Calculations on Ca migration by the vacancy mechanism in wurtzite BeO (space group P63mc) (path: the lowest for long-range travel within one plane, on Be's site, paired with a vacancy of Be, charge -2) with r²SCAN (remark: a rival form or path lies close; not checked against measurements) yield a lowest principal value of the saddle's elastic dipole less the ground state's orientation average (positive if it expands the crystal) of -5.8 eV, a middle principal value of the saddle's elastic dipole less the ground state's orientation average (positive if it expands the crystal) of 6.2 eV and a highest principal value of the saddle's elastic dipole less the ground state's orientation average (positive if it expands the crystal) of 7.2 eV. Calculations on oxygen-vacancy-assisted migration of oxygen-site carbon in magnesium monoxide (MgO) (space group Fm-3m) (path: the lowest for long-range travel, charge -2) with GGA-PBEsol (remark: a rival form or path lies close; not checked against measurements) yield a lowest principal value of the saddle's elastic dipole less the ground state's orientation average (positive if it expands the crystal) of -0.3 eV, a middle principal value of the saddle's elastic dipole less the ground state's orientation average (positive if it expands the crystal) of 3.7 eV and a highest principal value of the saddle's elastic dipole less the ground state's orientation average (positive if it expands the crystal) of 22.7 eV. With GGA-PBEsol, we obtain for germanium diffusing interstitially in cubic boron nitride (path: the lowest for long-range travel, charge +2) (remark: a rival form or path lies close; not checked against measurements) a lowest principal value of the saddle's elastic dipole less the ground state's orientation average (positive if it expands the crystal) of -28.4 eV, a middle principal value of the saddle's elastic dipole less the ground state's orientation average (positive if it expands the crystal) of -3.9 eV and a highest principal value of the saddle's elastic dipole less the ground state's orientation average (positive if it expands the crystal) of 34.0 eV. Calculations on hafnium diffusing interstitially in theta-aluminium oxide (path: the lowest for long-range travel along one line, charge +2) with r²SCAN (remark: depends on the cell's size; a rival form or path lies close; not checked against measurements) yield a lowest principal value of the saddle's elastic dipole less the ground state's orientation average (positive if it expands the crystal) of -23.8 eV, a middle principal value of the saddle's elastic dipole less the ground state's orientation average (positive if it expands the crystal) of -14.3 eV and a highest principal value of the saddle's elastic dipole less the ground state's orientation average (positive if it expands the crystal) of 7.4 eV. Calculations on hafnium diffusing interstitially in zirconium(IV) silicate (ZrSiO4) (space group I41/amd) (path: the lowest for long-range travel along one line, charge +4) with r²SCAN (remark: not checked against measurements) yield a lowest principal value of the saddle's elastic dipole less the ground state's orientation average (positive if it expands the crystal) of -20.1 eV, a middle principal value of the saddle's elastic dipole less the ground state's orientation average (positive if it expands the crystal) of 7.0 eV and a highest principal value of the saddle's elastic dipole less the ground state's orientation average (positive if it expands the crystal) of 13.2 eV. Calculations on Pd migration by the interstitial mechanism in cubic BAs (space group F-43m) (path: the lowest for long-range travel, charge 0) with r²SCAN (remark: not checked against measurements) yield a lowest principal value of the saddle's elastic dipole less the ground state's orientation average (positive if it expands the crystal) of -3.4 eV, a middle principal value of the saddle's elastic dipole less the ground state's orientation average (positive if it expands the crystal) of -0.9 eV and a highest principal value of the saddle's elastic dipole less the ground state's orientation average (positive if it expands the crystal) of 1.6 eV.